An In atom (with a share of the trapped electrons; neighbours O at 2.18, 2.28 and 2.42 Å; nearest metal Ga at 3.05 Å; 3.42 Å from the defect) at interstitial H (charge -1; as a hydroxyl; nearest metals Zn at 2.4 Å, Zn at 2.5 Å, Zn at 2.6 Å, In at 3.3 Å and Ga at 3.4 Å) in reduced-density amorphous InGaZnO4 (ρ = 5.53 g cm⁻³) was studied in HSE06 on r2SCAN geometries (remark: such values missed their lab check, which had only other elements; a learned potential made the glass; it may ionize in a larger cell; metals trap two of the electrons, and in HSE06 such forms are almost never as stable as charge +1; includes a lasting rearrangement of the glass), where its quadrupole coupling C_Q of ¹¹⁵In equals -231 MHz and its field-gradient asymmetry η equals 0.53.

An In atom (bonded to 5 O; to 6 O without the defect; 2.47 Å from the defect) at an O vacancy holding two H (charge +2; as one H on metal and a hydroxyl; the missing O was bonded to 3 In; nearest metals In at 2.1 Å, In at 2.5 Å, Zn at 2.8 Å, In at 2.9 Å and Zn at 3.4 Å) in amorphous In-Ga-Zn oxide (In:Ga:Zn = 4:2:3) was studied in HSE06 on r2SCAN geometries (remark: such values missed their lab check, which had only other elements; a learned potential made the glass), where its quadrupole coupling C_Q of ¹¹⁵In equals 288 MHz.

Within LAK on r2SCAN geometries, an In atom (bonded to 6 O at 2.11 to 2.56 Å) in amorphous In2O3 (defect-free, quenched sample 1) (remark: such values missed their lab check, which had only other elements; a learned potential made the glass) is found to have a quadrupole coupling C_Q of ¹¹⁵In of -210 MHz.

An In atom (bonded to 5 O; 3.45 Å from the defect) (the higher in coupling of 2 such) at an O vacancy holding one H (charge -1; as H on metal; the missing O was bonded to 2 In and 1 Ga; nearest metals In at 2.0 Å, In at 2.0 Å, In at 3.4 Å, In at 3.4 Å and In at 3.5 Å) in amorphous In-Ga-O with In:Ga = 3:1 was studied in LAK on r2SCAN geometries (remark: such values missed their lab check, which had only other elements; a learned potential made the glass; metals trap two of the electrons, and in HSE06 such forms are almost never as stable as charge +1), where its quadrupole coupling C_Q of ¹¹⁵In equals 274 MHz.